Simulation summary

Task: estimate the r2SCAN+D3(BJ) result for a neutral Ca vacancy (site 2 of 3) in Ca5Mg (space group P-6m2) (24-atom cell, Mg-rich).
Answer: E_f 0.72 eV

Task: estimate the GGA-PBEsol result for Cu2CoRuTi4 (space group P4mm, tetragonal).
Answer: a-axis length 3.056 Å, lattice constant c 11.74 Å, density 7.249 g/cm3, average nearest-neighbour interatomic distance 2.536 Å and smallest interatomic separation 2.500 Å